| compound | case | functional | computed band gap E_g [eV] |
|---|---|---|---|
| Z-phase NbCrN | +2.4% (001) biaxial strain | WC | 0.0 |